DFT results

LaScAl2O6 in Imm2, (100) surface, 10.6 Å film; r2SCAN+rVV10 (remark: doubtful: it includes the strain energy of another functional's geometry); surface energy 1.56 J/m2
Na2Cu2ZrS4 (001) surface in C2/m, 13.0 Å film; SevenNet-0+D3(BJ) (machine-learned potential); surface energy 0.50 J/m2
LiFeAl2O6 (010) surface in C2/m, 12.6 Å film; r2SCAN meta-GGA (remark: not the ground state); surface energy 1.56 J/m2
TiRuO4 (001) surface in P21/c, 7.3 Å film; GGA-PBEsol; surface energy 1.45 J/m2
K3F2Br (100) surface in Immm, 12.8 Å film; r2SCAN meta-GGA; surface energy 0.31 J/m2
MnP-type WP in Pnma, (010) surface, 4.8 Å film; PET-OMat-S (machine-learned potential); surface energy 1.90 J/m2
Zn6Se5Te (10-10) surface in P31m, 18.1 Å film; r2SCAN meta-GGA; surface energy 0.36 J/m2
RuGa2 (001) surface in Fddd, 6.5 Å film; DFT-LDA (remark: doubtful: it includes the strain energy of another functional's geometry); surface energy 2.11 J/m2
BaMgAg2In (100) surface in I-4m2, 9.0 Å film; HSE06 hybrid DFT (remark: doubtful: it includes the strain energy of another functional's geometry); surface energy 0.64 J/m2
RbLi2BiCl6 (11-20) surface in R-3, 13.1 Å film; r2SCAN meta-GGA (remark: doubtful: the cells may differ in a second way, such as a distortion that only some of them made, so their differences needn't come from the stated change); surface energy 0.18 J/m2
L12 Pt3Ag (311) surface, 4.8 Å film; optB88-vdW (remark: doubtful: it includes the strain energy of another functional's geometry); surface energy 1.93 J/m2
In6GaBi2 (100) surface in C2/m, 9.2 Å film; GGA-PBEsol; surface energy 0.39 J/m2
ordered SrSe0.8Te0.2 (100) surface in I4/m, 14.9 Å film; GGA-PBEsol; surface energy 0.54 J/m2
LaYAgCu (110) surface in F-43m, 7.6 Å film; HSE06 hybrid DFT (remark: doubtful: it includes the strain energy of another functional's geometry); surface energy 0.93 J/m2
TaCu5 in P4/mmm, (101) surface, 10.5 Å film; MACE-MPA-0 (machine-learned potential); surface energy 1.57 J/m2
Hf3C2 (11-20) surface in R-3m, 8.2 Å film; HISS (remark: doubtful: it includes the strain energy of another functional's geometry); surface energy 3.09 J/m2
Pb7S3Se4 (110) surface in C2/m, 8.3 Å film; r2SCAN+rVV10; surface energy 0.52 J/m2
Y2Cu2O5 (010) surface in C2/m, 3.9 Å film; GGA-PBEsol; surface energy 1.20 J/m2
Fe2Pd6Cu (100) surface in Fmmm, 7.8 Å film; r2SCAN meta-GGA; surface energy 1.82 J/m2
InBN2 (110) surface in I-42d, 6.3 Å film; GGA-PBEsol; surface energy 1.33 J/m2
InGa2B2P5 (11-20) surface in R3m, 3.6 Å film; r2SCAN+D3(BJ)-ATM; surface energy 0.51 J/m2
LaGa2Al4 in Cmmm, (100) surface, 6.3 Å film; DFT-LDA (remark: doubtful: it includes the strain energy of another functional's geometry); surface energy 1.04 J/m2
CoVS3 (100) surface in P21/m, 5.8 Å film; r2SCAN+rVV10; surface energy 1.09 J/m2
V11Fe in Immm, (001) surface, 18.6 Å film; BEEF-vdW (remark: doubtful: it includes the strain energy of another functional's geometry); surface energy 2.69 J/m2